{"compound": "non-crystalline In-Ga oxide of metal composition In:Ga = 1:5", "system": "O atom (bonded to 1 In and 2 Ga; to 1 In and 1 Ga without the defect; 3.47 Å from the defect) at interstitial H (charge -1; as H on metal; nearest metals Ga at 1.7 Å, Ga at 1.8 Å, Ga at 2.7 Å, Ga at 3.2 Å and Ga at 3.2 Å)", "method": "DFT (r2SCAN)", "remark": "not checked against measurements; a learned potential made the glass; usually not the lowest form at this charge; without the cell's charged background, about 0.2 eV higher per unit of positive charge; with the core hole its sign may differ", "O 1s binding energy shift without final-state effects, relative to the O average in the defect-free film [eV]": -0.44, "O 1s binding energy shift in the initial-state approximation, relative to the same atom without the defect [eV]": 0.00}
{"compound": "amorphous Ga-Zn oxide (Ga:Zn = 2:1)", "system": "O atom (bonded to 3 Ga; 2.79 Å from the defect) (the lower in shift of 2 such) at an O vacancy with two H 3.4 and 5.8 Å away (charge +2; as one H on metal and a hydroxyl; the missing O was bonded to 2 Ga and 1 Zn; the metals nearest to the vacant site are Ga at 1.7 Å, Ga at 2.0 Å, Zn at 2.2 Å, Ga at 3.3 Å and Zn at 3.4 Å)", "method": "DFT (r2SCAN)", "remark": "not checked against measurements; a learned potential made the glass; includes a lasting rearrangement of the glass; without the cell's charged background, about 0.2 eV higher per unit of positive charge; with the core hole its sign may differ", "O 1s binding energy shift without final-state effects, relative to the O average in the defect-free film [eV]": 0.09, "O 1s binding energy shift in the initial-state approximation, relative to the same atom without the defect [eV]": -0.28}
{"compound": "amorphous oxide with a metal composition of In:Ga:Zn = 1:3:2", "system": "O atom (bonded to 1 Ga and 3 Zn; 3.65 Å from the defect) at an O vacancy (charge 0; the missing O was bonded to 2 Ga and 1 Zn; nearest metals Ga at 1.5 Å, Ga at 1.6 Å, Zn at 1.9 Å, Ga at 3.5 Å and Zn at 3.5 Å)", "method": "DFT (r2SCAN)", "remark": "not checked against measurements; a learned potential made the glass; with the core hole its sign may differ", "O 1s binding energy shift without final-state effects, relative to the O average in the defect-free film [eV]": -0.37, "O 1s binding energy shift in the initial-state approximation, relative to the same atom without the defect [eV]": -0.01}
{"compound": "amorphous In-Ga oxide (In:Ga = 2:1)", "system": "O atom (bonded to 2 In and 1 Ga; 3.50 Å from the defect) at an O vacancy holding two H (charge 0; as two H on metals; the missing O was bonded to 4 In; nearest metals In at 2.2 Å, In at 2.2 Å, In at 2.3 Å, In at 2.4 Å and Ga at 3.7 Å)", "method": "DFT (r2SCAN)", "remark": "not checked against measurements; a learned potential made the glass; with the core hole its sign may differ", "O 1s binding energy shift without final-state effects, relative to the O average in the defect-free film [eV]": -0.53, "O 1s binding energy shift in the initial-state approximation, relative to the same atom without the defect [eV]": 0.01}
{"compound": "amorphous oxide with a metal composition of In:Ga:Zn = 5:1:6", "system": "O atom (bonded to 2 In and 2 Zn; 3.75 Å from the defect) at interstitial H (charge -1; as a hydroxyl; nearest metals Ga at 2.4 Å, In at 2.5 Å, Ga at 2.5 Å, Zn at 2.6 Å and Zn at 2.6 Å)", "method": "DFT (r2SCAN)", "remark": "not checked against measurements; a learned potential made the glass; it may ionize in a larger cell; metals trap two of the electrons, and in HSE06 such forms are almost never as stable as charge +1; includes a lasting rearrangement of the glass; without the cell's charged background, about 0.2 eV higher per unit of positive charge; with the core hole its sign may differ", "O 1s binding energy shift without final-state effects, relative to the O average in the defect-free film [eV]": -0.31, "O 1s binding energy shift in the initial-state approximation, relative to the same atom without the defect [eV]": -0.03}
{"compound": "amorphous oxide with a metal composition of In:Ga:Zn = 5:1:3", "system": "O atom (bonded to 1 In, 1 Ga and 2 Zn; 3.06 Å from the defect) at an O vacancy holding one H (charge -1; as H on metal; the missing O was bonded to 2 In and 2 Zn; nearest metals In at 1.6 Å, In at 2.0 Å, Zn at 2.1 Å, Zn at 3.2 Å and Zn at 3.5 Å)", "method": "DFT (r2SCAN)", "remark": "not checked against measurements; a learned potential made the glass; metals trap two of the electrons, and in HSE06 such forms are almost never as stable as charge +1; without the cell's charged background, about 0.2 eV higher per unit of positive charge; with the core hole its sign may differ", "O 1s binding energy shift without final-state effects, relative to the O average in the defect-free film [eV]": 0.16, "O 1s binding energy shift in the initial-state approximation, relative to the same atom without the defect [eV]": 0.37}
{"compound": "amorphous In-Ga-Zn oxide (In:Ga:Zn = 2:3:1)", "system": "O atom (neighbours Ga at 1.83 Å (which has 4 O), In at 2.11 Å (6 O), In at 2.19 Å (6 O)), defect-free, quenched sample 3", "method": "DFT (r2SCAN)", "remark": "not checked against measurements; a learned potential made the glass", "O 1s binding energy shift without final-state effects, relative to the O average in the defect-free film [eV]": -0.50}
{"compound": "non-crystalline In-Zn oxide of metal composition In:Zn = 1:3", "system": "O atom (bonded to 1 In and 3 Zn; 3.51 Å from the defect) at an O vacancy with one H 2.4 Å away (charge -1; as H on metal; the missing O was bonded to 1 In and 3 Zn; the metals nearest to the vacant site are In at 1.7 Å, Zn at 1.8 Å, Zn at 2.0 Å, Zn at 2.3 Å and In at 3.3 Å)", "method": "DFT (r2SCAN)", "remark": "not checked against measurements; a learned potential made the glass; it may ionize in a larger cell; metals trap two of the electrons, and in HSE06 such forms are almost never as stable as charge +1; without the cell's charged background, about 0.2 eV higher per unit of positive charge; with the core hole its sign may differ", "O 1s binding energy shift without final-state effects, relative to the O average in the defect-free film [eV]": -0.35, "O 1s binding energy shift in the initial-state approximation, relative to the same atom without the defect [eV]": -0.17}
{"compound": "amorphous oxide with a metal composition of In:Ga:Zn = 2:1:3", "system": "O atom (bonded to 1 In, 2 Ga and 1 Zn; 2.76 Å from the defect) at interstitial H (charge -1; as a hydroxyl; nearest metals Zn at 2.4 Å, Ga at 2.5 Å, Ga at 2.5 Å, Ga at 2.6 Å and Zn at 3.3 Å)", "method": "DFT (r2SCAN)", "remark": "not checked against measurements; a learned potential made the glass; metals trap two of the electrons, and in HSE06 such forms are almost never as stable as charge +1; includes a lasting rearrangement of the glass; without the cell's charged background, about 0.2 eV higher per unit of positive charge; with the core hole its sign may differ", "O 1s binding energy shift without final-state effects, relative to the O average in the defect-free film [eV]": 0.58, "O 1s binding energy shift in the initial-state approximation, relative to the same atom without the defect [eV]": -0.37}
{"compound": "amorphous In-Ga-Zn oxide (In:Ga:Zn = 1:4:1)", "system": "O atom (of a hydroxyl; neighbours Ga at 1.89 Å (which has 3 O), In at 2.22 Å (6 O); H at 0.983 Å; 0.98 Å from the defect) at an O vacancy holding two H (charge +2; as one H on metal and a hydroxyl; the missing O was bonded to 3 Ga; nearest metals Ga at 1.5 Å, Zn at 2.9 Å, Ga at 3.0 Å, Ga at 3.0 Å and Ga at 3.0 Å)", "method": "DFT (r2SCAN)", "remark": "not checked against measurements; a learned potential made the glass; includes a lasting rearrangement of the glass; without the cell's charged background, about 0.2 eV higher per unit of positive charge; with the core hole its sign may differ", "O 1s binding energy shift without final-state effects, relative to the O average in the defect-free film [eV]": 0.41, "O 1s binding energy shift in the initial-state approximation, relative to the same atom without the defect [eV]": 0.28}
{"compound": "non-crystalline In-Zn oxide of metal composition In:Zn = 5:1", "system": "O atom (neighbours Zn at 1.98 Å (which has 4 O), In at 2.11 Å (5 O), In at 2.22 Å (6 O), In at 2.26 Å (4 O); 2.67 Å from the defect) at an O vacancy holding one H (charge +1; as H on metal; the missing O was bonded to 4 In; nearest metals In at 2.0 Å, In at 2.4 Å, In at 2.4 Å, In at 2.9 Å and In at 3.4 Å)", "method": "DFT (r2SCAN)", "remark": "not checked against measurements; a learned potential made the glass; without the cell's charged background, about 0.2 eV higher per unit of positive charge; with the core hole its sign may differ", "O 1s binding energy shift without final-state effects, relative to the O average in the defect-free film [eV]": 0.70, "O 1s binding energy shift in the initial-state approximation, relative to the same atom without the defect [eV]": 0.45}
{"compound": "amorphous oxide with a metal composition of In:Ga:Zn = 10:1:1", "system": "O atom (bonded to 4 In; 2.75 Å from the defect) at an O vacancy (charge +2; the missing O was bonded to 4 In; nearest metals In at 2.2 Å, In at 2.4 Å, In at 2.7 Å, In at 2.8 Å and In at 3.5 Å)", "method": "DFT (r2SCAN)", "remark": "not checked against measurements; a learned potential made the glass; without the cell's charged background, about 0.2 eV higher per unit of positive charge; with the core hole its sign may differ", "O 1s binding energy shift without final-state effects, relative to the O average in the defect-free film [eV]": 0.61, "O 1s binding energy shift in the initial-state approximation, relative to the same atom without the defect [eV]": 0.37}
{"compound": "non-crystalline Ga-Zn oxide of metal composition Ga:Zn = 5:1", "system": "O atom (bonded to 3 Ga; 2.93 Å from the defect) at an O vacancy (charge +2; the missing O was bonded to 3 Ga; nearest metals Ga at 1.9 Å, Ga at 2.2 Å, Ga at 2.3 Å, Ga at 3.0 Å and Ga at 3.5 Å)", "method": "DFT (r2SCAN)", "remark": "not checked against measurements; a learned potential made the glass; without the cell's charged background, about 0.2 eV higher per unit of positive charge; with the core hole its sign may differ", "O 1s binding energy shift without final-state effects, relative to the O average in the defect-free film [eV]": 0.04, "O 1s binding energy shift in the initial-state approximation, relative to the same atom without the defect [eV]": -0.06}
{"compound": "non-crystalline Ga-Zn oxide of metal composition Ga:Zn = 1:1", "system": "O atom (bonded to 1 Ga and 3 Zn; 2.65 Å from the defect) at an O vacancy (charge +2; the missing O was bonded to 1 Ga and 3 Zn; nearest metals Ga at 2.2 Å, Zn at 2.7 Å, Zn at 2.8 Å, Zn at 2.8 Å and Zn at 3.1 Å)", "method": "DFT (r2SCAN)", "remark": "not checked against measurements; a learned potential made the glass; includes a lasting rearrangement of the glass; without the cell's charged background, about 0.2 eV higher per unit of positive charge; with the core hole its sign may differ", "O 1s binding energy shift without final-state effects, relative to the O average in the defect-free film [eV]": 0.10, "O 1s binding energy shift in the initial-state approximation, relative to the same atom without the defect [eV]": 0.15}
{"compound": "non-crystalline In-Zn oxide of metal composition In:Zn = 1:1", "system": "O atom (bonded to 1 In and 2 Zn; 3.41 Å from the defect) at interstitial H (charge +1; as a hydroxyl; nearest metals Zn at 2.5 Å, Zn at 2.5 Å, In at 2.7 Å, In at 3.0 Å and In at 3.0 Å)", "method": "DFT (r2SCAN)", "remark": "not checked against measurements; a learned potential made the glass; without the cell's charged background, about 0.2 eV higher per unit of positive charge; with the core hole its sign may differ", "O 1s binding energy shift without final-state effects, relative to the O average in the defect-free film [eV]": -0.26, "O 1s binding energy shift in the initial-state approximation, relative to the same atom without the defect [eV]": 0.09}
{"compound": "amorphous In-Ga oxide (In:Ga = 1:1)", "system": "O atom (bonded to 1 In and 2 Ga; 3.18 Å from the defect) at an O vacancy holding one H (charge -1; as H on metal; the missing O was bonded to 1 In and 3 Ga; nearest metals In at 1.5 Å, Ga at 1.7 Å, Ga at 2.1 Å, Ga at 2.7 Å and Ga at 3.0 Å)", "method": "DFT (r2SCAN)", "remark": "not checked against measurements; a learned potential made the glass; metals trap two of the electrons, and in HSE06 such forms are almost never as stable as charge +1; includes a lasting rearrangement of the glass; without the cell's charged background, about 0.2 eV higher per unit of positive charge; with the core hole its sign may differ", "O 1s binding energy shift without final-state effects, relative to the O average in the defect-free film [eV]": -0.13, "O 1s binding energy shift in the initial-state approximation, relative to the same atom without the defect [eV]": -0.34}